When Ru3Cu3Al2 (R-3m) is calculated with PET-OMat-S (machine-learned potential), the lowest zone-centre optic mode frequency (negative when imaginary) is 106.6 1/cm. When CuNiSe2 (P3m1, #156) is calculated with PET-OMat-S (machine-learned potential), the lowest zone-centre optic mode frequency (negative when imaginary) is 25.65 1/cm. When Nb3Ni2Al7 (Fmmm, #69) is calculated with PET-OMat-S (machine-learned potential), the lowest zone-centre optic mode frequency (negative when imaginary) is -102.0 1/cm. When Fe4Co3Ni (Cmmm, #65) is calculated with EAM (force field), the lowest zone-centre optic mode frequency (negative when imaginary) is 122.0 1/cm.